First-principles data

A magnesium substitutional on beryllium (Mg_Be) in Li2BeSiTe4 [I-4] (on 1 of 4 sublattice sites) was studied in GGA-PBEsol, where its computed largest energy gap near the Fermi level equals 1.427 eV and its computed E_gap (HOMO-LUMO) equals 1.427 eV.

Ga4Al2PAs5 [R3] was studied in evGW0@r²SCAN, where its computed largest energy gap near the Fermi level equals 1.762 eV and its computed E_gap (HOMO-LUMO) equals 1.762 eV.

A selenium substitutional on bromine (Se_Br) (site 4 of 5) in Y6NiBr10 [P-1] (on 1 of 20 sublattice sites) was studied in HSE, where its computed largest energy gap near the Fermi level equals 0.590 eV, its computed E_gap (HOMO-LUMO) equals 0.590 eV, its total spin magnetic moment of the cell equals 1 Bohr magnetons and its maximum local spin moment equals 0.149 Bohr magnetons.

Within LDA, a germanium substitutional on tin (Ge_Sn) in chalcopyrite ZnSnP2 (on 1 of 10 sublattice sites) is found to have a computed largest energy gap near the Fermi level of 1.028 eV and a computed E_gap (HOMO-LUMO) of 1.028 eV. Measurements on undoped ZnSnP2 (I-42d) find a band gap of 1.45 eV (298 K).

Within vdW-DF3-opt1, InGaAl2O6 [R3m] is found to have a computed largest energy gap near the Fermi level of 2.311 eV and a computed E_gap (HOMO-LUMO) of 2.311 eV.

A neutral Te vacancy (next to 2 Cd and 2 Mg) in Mg3Cd3Se4Te2 [P1] (24-atom cell) was studied in HSE, where its computed largest energy gap near the Fermi level equals 1.670 eV and its computed E_gap (HOMO-LUMO) equals 1.670 eV.

ZnFePO5 [P-1] was studied in GGA-PBEsol (remark: doubtful), where its computed largest energy gap near the Fermi level equals 0.248 eV.

Within r²SCAN, Cs2CaF4 [I4/mmm] is found to have a computed largest energy gap near the Fermi level of 7.038 eV and a computed E_gap (HOMO-LUMO) of 7.038 eV.

Within PBEsol+D3(BJ), B2PAs [I-42d] is found to have a computed largest energy gap near the Fermi level of 1.073 eV and a computed E_gap (HOMO-LUMO) of 1.073 eV.

A bromine substitutional on tellurium (Br_Te) (site 5 of 5) in Zn7Se2Te5 [Cm] (on 1 of 15 sublattice sites) was studied in r²SCAN+D4, where its computed largest energy gap near the Fermi level equals 1.048 eV and its computed E_gap (HOMO-LUMO) equals 0.000 eV.

Within HSE12s, neutral interstitial tellurium (Te_i) in Sr3PbTe4 [Pmmm] (32-atom host supercell) is found to have a computed largest energy gap near the Fermi level of 1.881 eV and a computed E_gap (HOMO-LUMO) of 1.881 eV.

Within HSE, KYIn2I6 [R3] is found to have a computed largest energy gap near the Fermi level of 3.353 eV and a computed E_gap (HOMO-LUMO) of 3.353 eV.